When LaCu4In in F-43m is calculated with DFT-PBEsol, the Voigt–Reuss–Hill shear modulus is 42.38 GPa, the polycrystalline Young's modulus (Hill) is 112.2 GPa, the elastic constant C11 is 149.7 GPa, the elastic constant C12 is 84.75 GPa and the elastic constant C44 is 50.63 GPa.

We ran vdW-DF3-opt2 on SrBaCs2Te2F2 in P4mm and found that its Voigt–Reuss–Hill shear modulus is 9.98 GPa, its polycrystalline Young's modulus (Hill) is 26.67 GPa, its largest normal-mode wavenumber at the simulation cell's Brillouin-zone center is 233.7 cm^-1 and its Poisson's ratio (Voigt–Reuss–Hill average) is 0.336.

When SnIn2PdCu5Sb in Pm is calculated with MACE-MPA-0 (machine-learned potential), the Voigt–Reuss–Hill shear modulus is 14.08 GPa, the polycrystalline Young's modulus (Hill) is 39.77 GPa, the largest normal-mode wavenumber at the simulation cell's Brillouin-zone center is 206.8 cm^-1, the Poisson's ratio (Voigt–Reuss–Hill average) is 0.412, the longitudinal sound velocity v_l (polycrystalline) is 3.374 km s⁻¹ and the speed of sound (shear waves, polycrystal) is 1.303 km s⁻¹.

We ran EAM (force field) on Zr4Mg5 in I4/mmm and found that its Voigt–Reuss–Hill shear modulus is 27.81 GPa, its polycrystalline Young's modulus (Hill) is 74.82 GPa, its elastic constant C11 is 118.8 GPa, its elastic constant C12 is 40.92 GPa, its elastic constant C13 is 78.04 GPa and its elastic constant C33 is 100.8 GPa.

We ran MACE-MPA-0 (machine-learned potential) on InNbTi2 in P4/mmm and found that its Voigt–Reuss–Hill shear modulus is 47.08 GPa, its polycrystalline Young's modulus (Hill) is 124.6 GPa, its elastic constant C11 is 149.2 GPa, its elastic constant C12 is 106.6 GPa, its elastic constant C13 is 87.08 GPa and its elastic constant C33 is 202.7 GPa.

We ran SevenNet-l3i5 (machine-learned potential) on Y5SbBi4 in Immm and found that its Voigt–Reuss–Hill shear modulus is 24.18 GPa, its polycrystalline Young's modulus (Hill) is 63.31 GPa, its Poisson's ratio (Voigt–Reuss–Hill average) is 0.309, its longitudinal sound velocity v_l (polycrystalline) is 3.444 km s⁻¹, its speed of sound (shear waves, polycrystal) is 1.810 km s⁻¹ and its elastic-constant Debye temperature T_D is 190.7 K.

We ran MACE-MPA-0 (machine-learned potential) on barium cuprate (BaCuO2) in P3121 and found that its Voigt–Reuss–Hill shear modulus is 31.75 GPa, its polycrystalline Young's modulus (Hill) is 83.49 GPa, its elastic constant C11 is 114.6 GPa, its elastic constant C12 is 53.36 GPa, its elastic constant C13 is 54.81 GPa and its elastic constant C33 is 120.9 GPa.

We ran PET-OMAD-S (machine-learned potential) on Ru6La2BaSb6 in Fmmm and found that its Voigt–Reuss–Hill shear modulus is 40.97 GPa, its polycrystalline Young's modulus (Hill) is 108.3 GPa, its largest normal-mode wavenumber at the simulation cell's Brillouin-zone center is 250.2 cm^-1, its mixing enthalpy with respect to I4/mmm BaRu2Sb2 and I4/mmm LaRu2Sb2 is 11.43 meV atom⁻¹, its Poisson's ratio (Voigt–Reuss–Hill average) is 0.322 and its longitudinal sound velocity v_l (polycrystalline) is 4.204 km s⁻¹.

We ran DFT (r2SCAN) on Ti2SiGe3 in Pm and found that its Voigt–Reuss–Hill shear modulus is 87.92 GPa, its polycrystalline Young's modulus (Hill) is 212.0 GPa, its mixing enthalpy with respect to Cmcm TiSi2 and Cmcm TiGe2 is 6.422 meV atom⁻¹, its Poisson's ratio (Voigt–Reuss–Hill average) is 0.206, its longitudinal sound velocity v_l (polycrystalline) is 6.257 km s⁻¹ and its speed of sound (shear waves, polycrystal) is 3.808 km s⁻¹.

When Al3Ga3P2As4 in Pm is calculated with PET-OMat-S+D3(BJ) (machine-learned potential), the Voigt–Reuss–Hill shear modulus is 42.28 GPa, the polycrystalline Young's modulus (Hill) is 106.7 GPa, the Poisson's ratio (Voigt–Reuss–Hill average) is 0.261 and the Vickers hardness (empirical model) is 6.385 GPa.

We ran PET-OMat-S (machine-learned potential) on Cu7Pt5 in C2/m and found that its Voigt–Reuss–Hill shear modulus is 53.47 GPa, its polycrystalline Young's modulus (Hill) is 145.9 GPa, its Poisson's ratio (Voigt–Reuss–Hill average) is 0.365, its longitudinal sound velocity v_l (polycrystalline) is 4.165 km s⁻¹, its speed of sound (shear waves, polycrystal) is 1.922 km s⁻¹ and its elastic-constant Debye temperature T_D is 270.2 K.

We ran SevenNet-0 (machine-learned potential) on La5ZnPb3 in P63/mcm and found that its Voigt–Reuss–Hill shear modulus is 9.14 GPa, its polycrystalline Young's modulus (Hill) is 25.58 GPa, its elastic constant C11 is 61.57 GPa, its elastic constant C12 is 44.00 GPa, its elastic constant C13 is 33.87 GPa and its elastic constant C33 is 47.02 GPa.

We ran PET-MAD-S 1.6 (machine-learned potential) on chalcopyrite SnCdSb2 and found that its Voigt–Reuss–Hill shear modulus is 19.04 GPa, its polycrystalline Young's modulus (Hill) is 49.68 GPa, its elastic constant C11 is 59.19 GPa, its elastic constant C12 is 35.20 GPa, its elastic constant C13 is 33.88 GPa and its elastic constant C33 is 57.17 GPa.

When CuInS2 in Pna21 is calculated with DFT-PBEsol, the Voigt–Reuss–Hill shear modulus is 26.43 GPa, the polycrystalline Young's modulus (Hill) is 71.00 GPa, the Poisson's ratio (Voigt–Reuss–Hill average) is 0.343, the longitudinal sound velocity v_l (polycrystalline) is 4.776 km s⁻¹, the speed of sound (shear waves, polycrystal) is 2.334 km s⁻¹ and the elastic-constant Debye temperature T_D is 284.1 K. Measurements on CuInS2 (roquesite, I-42d) find a Debye temperature of 273 K (extrapolated to 0 K).

When La2YGa6 in R-3m is calculated with SevenNet-0 (machine-learned potential), the Voigt–Reuss–Hill shear modulus is 18.51 GPa, the polycrystalline Young's modulus (Hill) is 50.97 GPa, the largest normal-mode wavenumber at the simulation cell's Brillouin-zone center is 231.3 cm^-1, the mixing enthalpy with respect to P6/mmm LaGa2 and P6/mmm YGa2 is 5.863 meV atom⁻¹, the Poisson's ratio (Voigt–Reuss–Hill average) is 0.377 and the longitudinal sound velocity v_l (polycrystalline) is 3.868 km s⁻¹.

We ran PET-OMat-S (machine-learned potential) on In6NiCo in Pmn21 and found that its Voigt–Reuss–Hill shear modulus is 25.80 GPa, its polycrystalline Young's modulus (Hill) is 68.05 GPa, its largest normal-mode wavenumber at the simulation cell's Brillouin-zone center is 214.1 cm^-1, its mixing enthalpy with respect to P42/mnm CoIn3 and P42/mnm NiIn3 is 0.003 meV atom⁻¹, its Poisson's ratio (Voigt–Reuss–Hill average) is 0.319 and its longitudinal sound velocity v_l (polycrystalline) is 3.524 km s⁻¹.

We ran DFT (r2SCAN) on ZrCaAs2O8 in C2/m and found that its Voigt–Reuss–Hill shear modulus is 39.04 GPa, its polycrystalline Young's modulus (Hill) is 96.35 GPa, its Poisson's ratio (Voigt–Reuss–Hill average) is 0.234, its longitudinal sound velocity v_l (polycrystalline) is 5.314 km s⁻¹, its speed of sound (shear waves, polycrystal) is 3.131 km s⁻¹ and its elastic-constant Debye temperature T_D is 426.4 K.

When NbTa2Hf9O3 in P-3m1 is calculated with SevenNet-l3i5 (machine-learned potential), the Voigt–Reuss–Hill shear modulus is 41.79 GPa, the polycrystalline Young's modulus (Hill) is 116.1 GPa, the largest normal-mode wavenumber at the simulation cell's Brillouin-zone center is 446.7 cm^-1, the Poisson's ratio (Voigt–Reuss–Hill average) is 0.389, the longitudinal sound velocity v_l (polycrystalline) is 4.140 km s⁻¹ and the speed of sound (shear waves, polycrystal) is 1.767 km s⁻¹.

We ran SevenNet-l3i5 (machine-learned potential) on GaMn8Ge3 in Amm2 (remark: doubtful: it relaxed to a cell whose proportions differ from the given one's by over 8%) and found that its Voigt–Reuss–Hill shear modulus is 58.59 GPa, its polycrystalline Young's modulus (Hill) is 156.5 GPa, its largest normal-mode wavenumber at the simulation cell's Brillouin-zone center is 394.1 cm^-1, its mixing enthalpy with respect to I4/mmm Mn2Ge and I4/mmm Mn2Ga is -19.78 meV atom⁻¹, its Poisson's ratio (Voigt–Reuss–Hill average) is 0.335 and its longitudinal sound velocity v_l (polycrystalline) is 5.529 km s⁻¹.

When PtNiNb2 in C2/m is calculated with PET-OMat-S (machine-learned potential), the Voigt–Reuss–Hill shear modulus is 44.32 GPa, the polycrystalline Young's modulus (Hill) is 124.0 GPa, the largest normal-mode wavenumber at the simulation cell's Brillouin-zone center is 255.6 cm^-1, the Poisson's ratio (Voigt–Reuss–Hill average) is 0.399, the longitudinal sound velocity v_l (polycrystalline) is 4.744 km s⁻¹ and the speed of sound (shear waves, polycrystal) is 1.946 km s⁻¹.

When MgHg2Te3 in Cmc21 is calculated with MACE-MPA-0 (machine-learned potential), the Voigt–Reuss–Hill shear modulus is 13.29 GPa, the polycrystalline Young's modulus (Hill) is 35.29 GPa, the Poisson's ratio (Voigt–Reuss–Hill average) is 0.328, the longitudinal sound velocity v_l (polycrystalline) is 2.900 km s⁻¹, the speed of sound (shear waves, polycrystal) is 1.467 km s⁻¹ and the elastic-constant Debye temperature T_D is 148.0 K.

We ran DFT-PBEsol on Ga7InP6As2 in Cm and found that its Voigt–Reuss–Hill shear modulus is 46.92 GPa, its polycrystalline Young's modulus (Hill) is 117.2 GPa, its Poisson's ratio (Voigt–Reuss–Hill average) is 0.249 and its Vickers hardness (empirical model) is 7.084 GPa.

We ran PET-MAD-S 1.6 (machine-learned potential) on AuCaBa2 in R3m and found that its Voigt–Reuss–Hill shear modulus is 4.95 GPa, its polycrystalline Young's modulus (Hill) is 13.18 GPa, its elastic constant C11 is 20.87 GPa, its elastic constant C12 is 8.36 GPa, its elastic constant C13 is 9.41 GPa and its elastic constant C33 is 21.71 GPa.

We ran DFT (r2SCAN) on VCoSrBaO6 in F-43m and found that its Voigt–Reuss–Hill shear modulus is 111.7 GPa, its polycrystalline Young's modulus (Hill) is 278.9 GPa, its largest normal-mode wavenumber at the simulation cell's Brillouin-zone center is 730.5 cm^-1, its Poisson's ratio (Voigt–Reuss–Hill average) is 0.249, its longitudinal sound velocity v_l (polycrystalline) is 7.288 km s⁻¹ and its speed of sound (shear waves, polycrystal) is 4.216 km s⁻¹.